| Compound | Space group | System | Method | γ_surf [J/m^2] |
|---|---|---|---|---|
| TaRh2Ni (100) | I4/mmm, #139 | film thickness 3.9 Å | AM05 | 2.85 |
| LaSe2 (lanthanum diselenide) | P21/c, #14 | (001) surface plane, film thickness 12.6 Å | HSE | 0.67 |
| Sr2Ir (110) | Fm-3m, #225 | film thickness 7.6 Å | PET-MAD-S 1.6 (machine-learned potential) | 0.68 |
| Au5Ag4In2 (010) | Pbam, #55 | film thickness 9.3 Å | GGA-PBEsol | 0.79 |